First-principles data

compound; space group; case; functional; result
GeSb2SeTe3; R3m; +2.4% uniaxial strain along [0001], other dimensions held; DFT (PBEsol); "average nearest-neighbor distance ⟨dNN⟩ 2.925 Å; shortest Sb–neighbor distance in the first coordination shell 2.834 Å; first-shell Sb bond distance (max.) 3.144 Å"
Ge3 Pb2 Sn1; I-4m2; +1.5% (001) biaxial strain, out-of-plane dimension fixed; DFT (PBE); "average nearest-neighbor distance ⟨dNN⟩ 2.775 Å; shortest Pb–neighbor distance in the first coordination shell 2.803 Å; first-shell Pb bond distance (max.) 2.807 Å"
sodium hexafluorogallate; Fm-3m; at the lattice parameters of Na3InF6; DFT (r2SCAN); "average nearest-neighbor distance ⟨dNN⟩ 2.166 Å; mean bond length between the Ga site and its 6 nearest neighbours 1.917 Å"
trigonal platinum dibismuthide; P31m; -4.5% (0001) biaxial strain, out-of-plane dimension fixed; DFT (r2SCAN); "average nearest-neighbor distance ⟨dNN⟩ 2.771 Å; shortest Bi–neighbor distance in the first coordination shell 2.746 Å; first-shell Bi bond distance (max.) 2.816 Å"